gaseous SeEtF, name: ethylfluoroselenium by ωB97X-D3(BJ) → distance from the selenium centre to a ligand carbon atom 1.927 Å, selenium–fluorine distance 1.766 Å, C–Se–F angle 96 deg
gaseous Se(tBu)2 by PBE0-D3(BJ) → central-atom-to-ligand Se-C distance 1.990 Å, intrinsic atomic orbital partial charge on the central selenium 0.04 e, Q_Bader of the central Se 0.06 e
gaseous SeMeCl by PBE0-D3(BJ) → central-atom-to-ligand Se-C distance 1.932 Å, central-atom-to-ligand Se-Cl distance 2.163 Å, intrinsic atomic orbital partial charge on the central selenium 0.28 e, Q_Bader of the central Se 0.41 e
gaseous SeMeBr⁻, doublet, anion of: bromo(methyl)selenium by ωB97X-D3(BJ) → selenium–carbon distance 1.944 Å, selenium–bromine distance 2.943 Å, Br–Se–C angle 85 deg